DFT results

Crystal	System	Functional	Remark	Relative potential energy (reference: substrate at rest, projectile far from the surface) [eV]
amorphous SiO2 with 1.4 free OH per nm²	one impact of a neutral 50 eV Ar atom, incident along the normal, aimed at a point 0.1 Å from the highest Si atom, on a line that passes 1.28 Å from O at the top and 1.96 Å from H 0.1 Å above the top, slab at 0 K, at the moment of the greatest force on the projectile	PBEsol on r²SCAN geometries	not checked against measurements; one trajectory, not a mean; a learned potential made the glass	23.24
Si(100)-(2×1), with one Br on each dimer atom	one impact of a neutral 25 eV Cl atom, incident along the normal, aimed at a point 0.1 Å from the highest Si atom, on a line that passes 0.77 Å from Br 2.1 Å above the top and 0.10 Å from Si at the top, slab at 0 K, at the moment of the greatest force on the projectile	PBEsol on r²SCAN geometries	not checked against measurements; one trajectory, not a mean	11.85